Simulation summary

| crystal | symmetry | system | theory | remark | result |
|---|---|---|---|---|---|
| layer of atomic H on the Mo(110) surface | - | 14.3 at./nm² of H | rev-vdW-DF2 | this method missed its lab check on pure metals | mean adsorption energy per H atom (H taken from gaseous ½ H2, negative if exothermic) -0.70 eV |
| slab model of the orthorhombic Pca21 HfO2 (011) surface (free-standing, 12 cation layers) | - | spontaneous polarization along c, (1×2) supercell, 1 O²⁻/74 Å² shifted from the − face to the + face | r2SCAN+rVV10 | not checked against measurements | change from the bulk in the spacing between cation layers 7 and 8 (counted from the polarization's positive face) -0.5 %; change from the bulk in the spacing between cation layers 8 and 9 (counted from the polarization's positive face) 0.8 %; change from the bulk in the spacing between cation layers 9 and 10 (counted from the polarization's positive face) -1.2 %; change from the bulk in the spacing between cation layers 10 and 11 (counted from the polarization's positive face) 5.0 %; change from the bulk in the spacing between cation layers 11 and 12 (counted from the polarization's positive face) -9.7 % |
| the reaction CHCH2OH* → CCH2OH* + H* on Ir(111) | - | - | r2SCAN+rVV10//rev-vdW-DF2 | not checked against measurements | reaction energy (each species adsorbed separately) -0.45 eV |
| β-Si3N4(0001), surface coverage 6.0 NH2 nm⁻² and 6.0 NH nm⁻² | - | reaction N-H* + SiH2(NHtBu)2 → N-SiH2(NHtBu)* + tBuNH2 (first ligand exchange), surface cell area 1.50 nm² | ωB97M-V//r2SCAN+rVV10 | r2SCAN+rVV10 missed its lab check on barriers | activation barrier (from the adsorbed state) 1.63 eV; transition-state energy (relative to the separated reactants) 0.88 eV; reverse barrier (from the adsorbed products) 1.94 eV; overall barrier (largest rise from any state to a later one, desorption included) 1.63 eV |
| gaseous Si(iBu)F3⁻ | - | doublet, anion of: trifluoro(isobutyl)silane | ωB97X-D3(BJ) | the ion is at best metastable | Si-C distance (center to ligand) 1.911 Å; shortest Si-F distance (center to ligand) 1.656 Å; longest Si-F distance (center to ligand) 1.708 Å; smallest C-Si-F angle 94 degrees; largest C-Si-F angle 106 degrees; smallest F-Si-F angle 93 degrees |
| CoCl2(10-14) | - | reaction CoI* + Cl* → Co vacancy + CoClI(g) at a top Co atom (originally bonded to 5 Cl), 1.49 nm² cell | HSE06-D3(BJ)//r2SCAN+rVV10 | not checked against measurements | desorption energy of the etch product 3.06 eV |
| gas-phase ion-pair formation e⁻ + PbMe → Pb⁺ + CH3⁻ + e⁻ | - | - | r2SCAN-D4//ωB97X-D3(BJ) | not checked against measurements | thermochemical threshold energy at 0 K 8.69 eV |
| Cl substituting for Ni at the coincidence interface of NiAl(110) with bcc Ta(110) | - | ground-state site, 1 solute atom / 0.70 nm², 2:3 surface-cell match, in-plane rotation 0°, strain in Ta 0.1% and 0.1% | r2SCAN | an idealized interface, with no sites tried inside the Ta | shortest Cl-Ta distance from the solute 2.33 Å; shortest Cl-Al distance from the solute 2.54 Å; shortest Cl-Ni distance from the solute 2.83 Å; Bader charge of the Cl solute -1.05 e; Voronoi volume of the Cl solute 15.2 Å³ |
| a-InGaZnO4 | - | In atom (bonded to 6 O; 2.97 Å from the defect) at interstitial H (charge -1; as H on metal; nearest metals Ga at 1.8 Å, In at 2.0 Å, Ga at 2.9 Å, In at 2.9 Å and In at 3.0 Å) | LAK on r2SCAN geometries | such values missed their lab check, which had only other elements; a learned potential made the glass; usually not the lowest form at this charge | quadrupole coupling C_Q of ¹¹⁵In -132 MHz |
| the reaction C2H4* → CH2CH* + H* on Ru(10-11) | - | - | RPBE//rev-vdW-DF2 | - | activation barrier from the adsorbed reactant 0.42 eV; energy of the transition state relative to the gas-phase reactant -0.36 eV |
| wurtzite Al0.75Sc0.25N with Zr on 6.25% of the cation sites and compensating vacancies on 2.08% of the cation sites | - | (0001) film at +3% biaxial strain, one quasi-random Al32Sc12Zr3N48 cell | r2SCAN+rVV10 | - | volume per cation site 23.33 Å³; c/a ratio 1.403; mean internal parameter u 0.4235; mean in-plane stress (positive if tensile) 7.8 GPa |
| bare CoSi2(111), ending in a Si-Co-Si trilayer | - | C atom (in C8H21N2Si; bonded to N and 3 C; C-N 1.48 Å, C-C 1.52 to 1.53 Å) of reacted SiH2(NHtBu)2 (split into C8H21N2Si (on Co and Si) and H (on Co and Si)), coverage 0.91 per nm² | RPBE ΔSCF on r2SCAN+rVV10 geometries | not checked against measurements; other products may be lower; the hole is probably overscreened in this small cell; a charge-transfer final state, so the main line may lie higher | core-level C 1s binding-energy shift (relative to C bonded to N and 3 C in gaseous SiH2(NHtBu)2, after adding the adsorbate-free surface's work function) -0.08 eV |
| isolated system of one neutral titanium atom and one neutral tungsten atom | - | lowest-energy state found, classical scattering from the repulsive branch, as a function of c.m. collision energy | scalar-relativistic ωB97M-V | not checked against measurements | momentum-transfer cross section (at 100 eV) 3.90 Å²; momentum-transfer cross section (at 300 eV) 2.57 Å²; momentum-transfer cross section (at 1000 eV) 1.48 Å²; momentum-transfer cross section (at 3000 eV) 0.795 Å² |
| H* on Rh(111) at an acac* precoverage of 1.9 nm⁻² | - | 1.57 nm² cell, acac: acetylacetonate | r2SCAN+rVV10//rev-vdW-DF2 | the same calculation in rev-vdW-DF2 missed its lab check on clean surfaces; the slab's lower magnetic state isn't used | formation energy (against H2(g)) -0.52 eV |
| isolated system of one neutral selenium atom and one neutral gold atom | - | head-on approach along the lowest potential curve found, at the stated c.m. energy | scalar-relativistic MP2 | not checked against measurements | distance of closest approach (at 1000 eV) 0.692 Å; distance of closest approach (at 3000 eV) 0.509 Å |
| gaseous cymene | - | 10 Pa in 100 Pa of N2, cymene: p-cymene | unimolecular rate theory on ωB97M-V//PBE0-D3(BJ) | this method missed its lab check on main-group rates; faster routes may be missing | log10 of an upper bound on the total one-step unimolecular decomposition rate in s⁻¹ (100 °C) -25.9; log10 of an upper bound on the total one-step unimolecular decomposition rate in s⁻¹ (200 °C) -16.4; log10 of an upper bound on the total one-step unimolecular decomposition rate in s⁻¹ (300 °C) -10.2; log10 of an upper bound on the total one-step unimolecular decomposition rate in s⁻¹ (400 °C) -5.8; temperature at which an upper bound on the total one-step unimolecular decomposition rate reaches 0.01 s⁻¹ 520 °C |
| Al2Ca | Fd-3m | Al-Ca divacancy | RPBE | the same calculation in r2SCAN missed its lab check on diffusion in compounds | effective formation energy (stoichiometric crystal at 300 °C) 2.33 eV |
| amorphous multicomponent oxide with In, Ga and Zn cations in a mole ratio of 2:1:2 | - | Zn atom (bonded to 4 O at 1.86 to 2.11 Å), defect-free, melt-quenched sample 4 | r2SCAN with semicore states | such values missed their lab check; a learned potential made the glass | quadrupole coupling C_Q of ⁶⁷Zn -25.2 MHz |
| surface-bound SiCl2 on silicon-terminated tetragonal MoSi2(112) | - | - | detailed balance with unit sticking on RPBE//rev-vdW-DF2 | the same calculation in rev-vdW-DF2 missed its lab check on binding energies | log10 of the desorption rate constant in s⁻¹ (200 °C) 3.0; log10 of the desorption rate constant in s⁻¹ (300 °C) 5.4; log10 of the desorption rate constant in s⁻¹ (400 °C) 7.1 |
| the gas-phase dissociative ionization e⁻ + ZnMe(NMe2) → ZnMe + NMe2⁺ + 2 e⁻ | - | - | CCSD(T)//ωB97X-D3(BJ) | not checked against measurements; a ground state's spin is unsure; the ion is taken intact, though it has a lower isomer | thermochemical threshold energy at 0 K 12.13 eV |
| HF/hydroxylated β-Ga2O3(010) (HF coverage 4.4 nm⁻², initial terminal OH 5.8 nm⁻², initial bridging OH 5.8 nm⁻²) | - | removal of one surface atom as GaF3(g), surface unit cell of 1.37 nm² | r2SCAN+rVV10 | not checked against measurements; an upper bound | removal energy (at the easiest site found, with any ligands taken from the surface) 6.30 eV |
| gaseous Bi(NMe2)3 | - | name: tris(dimethylamido)bismuth | binary-encounter-Bethe (BEB) theory on Hartree-Fock orbitals with an ωB97M-V threshold | not checked against measurements | total electron-impact ionization cross section at 8 eV 0.292 Å²; total electron-impact ionization cross section at 10 eV 1.28 Å²; total electron-impact ionization cross section at 12 eV 2.57 Å²; total electron-impact ionization cross section at 15 eV 5.10 Å²; total electron-impact ionization cross section at 20 eV 11.0 Å²; total electron-impact ionization cross section at 30 eV 19.8 Å² |
| slab model of the orthorhombic Pca21 ZrO2 (101) surface (free-standing, 8 cation layers) | - | polar axis c, with 1 × (O²⁻ added on the positive face and O²⁻ taken off on the negative face) per 37 Å² cell | r2SCAN+rVV10 | not checked against measurements | change from the bulk in the spacing between cation layers 7 and 8 (counted from the polarization's positive face) -6.8 % |
| otherwise Br-terminated Si(001)-(2×1) | - | reaction SiH3CH3(g) → SiH2CH3* + H* (dissociative adsorption) at the two atoms of one dimer (bare Si and bare Si), surface cell area 2.36 nm² | transition-state theory on HSE06-D3(BJ)//r2SCAN+rVV10 with a CCSD(T) cluster correction | r2SCAN+rVV10 missed its lab check on barriers | log10 of the rate constant of crossing the barrier in s⁻¹ (from the adsorbed state, 800 °C) 10.9; log10 of the rate constant of crossing the barrier in s⁻¹ (from the adsorbed state, 1000 °C) 11.2 |